Calculated properties

- C20H28Br2O4 (space group P21/c), at 4 GPa: HSEsol computed energy band gap 4.70 eV
- AgPt$_2$Mg$_4$ (space group R$\bar{3}$m): SCAN computed energy band gap 0.00 eV
- C$_{14}$H$_{14}$Cl$_2$N$_2$O$_4$Pt (space group C2/c): DD-r2SCANH computed energy band gap 4.95 eV
- CrAl (space group Fd-3m), +1.5% biaxial strain in the (110) plane: DFT-PBEsol computed energy band gap 0.41 eV
- Ca$_2$GeF$_8$ (space group C2/m): GW (G₀W₀@PBEsol) computed energy band gap 9.81 eV
- ZrV$_4$S$_{10}$ (space group P$\bar{3}$m1), (0001)-plane biaxial strain: -3%: hybrid DFT (HSE06) computed energy band gap 0.00 eV
- C14H6Mn2O6 (space group P-1): HSE06+D3 computed energy band gap 3.95 eV
- Cd$_2$MgSSe$_2$ (space group Cm): hybrid DFT (HSE06) computed energy band gap 2.28 eV